Computed values

According to rVV10, a nanosheet of ordered Hf0.5Ti0.5S2 (C2/m, #12) (4 layers) (remark: doubtful: the cells may differ in a second way, such as a distortion that only some of them made, so their differences needn't come from the stated change) has a calculated smallest direct gap of 0.403 eV. According to optB88-vdW, a nanosheet of HfZrTiS6 (Cm, #8) (1 layer) has a calculated smallest direct gap of 0.715 eV. At the DFT-r2SCAN level, SnGe2Si2 (C2/m) shows a calculated smallest direct gap of 0.431 eV. At the DFT-PBEsol level, the (100) RbAgO2 surface (C2/c, #15) (9.8 Å film) shows a calculated smallest direct gap of 0.723 eV. At the DFT-r2SCAN level, the (100) AgSbS surface (Pnma, #62) (12.3 Å film) shows a calculated smallest direct gap of 0.903 eV. According to DFT-HSE06, the (11-20) surface of GaBN2 (P3m1) (8.6 Å film) has a calculated smallest direct gap of 3.334 eV. According to DFT-r2SCAN, the (010) CuSnBiTe3 surface (P2_1/m, #11) (4.2 Å film) has a calculated smallest direct gap of 1.212 eV. At the HISS level, the (010) Cs2BaSn2S4 surface (C2/m, #12) (4.1 Å film) shows a calculated smallest direct gap of 2.096 eV. At the DFT-HSE06 level, Mg2ZnO3 (Cmmm, #65) shows a calculated smallest direct gap of 5.144 eV. At the DFT-PBEsol level, Cs2Tl3Cl5 (C2/m, #12) shows a calculated smallest direct gap of 2.869 eV. According to HISS, the (010) ordered K0.5Li0.5CuCl2 surface (I222, #23) (11.0 Å film) has a calculated smallest direct gap of 4.801 eV. At the DFT-PBEsol level, the (100) ordered Mg0.5Cd0.5S surface (Pna2_1, #33) (3.5 Å film) shows a calculated smallest direct gap of 2.771 eV.